First-principles data

DD-PBE0 on HSE06 geometries gives a N interstitial (N_i) in sapphire (aluminum(III) oxide) (charge +2, spin 1/2, about C1 symmetry, nucleus: O with 4 Al at 1.87 to 2.00 Å, 2.32 Å from the atom with the most spin) (remark: a lower, rearranged state exists) an isotropic ¹⁷O hyperfine coupling a of -14.2 MHz, an axial ¹⁷O hyperfine coupling b (A∥ = a + 2b) of -8.83 MHz, a quadrupole coupling eQVzz/h of ¹⁷O of 2.52 MHz and a net spin on the atom (in its Voronoi cell) of 0.046 electrons.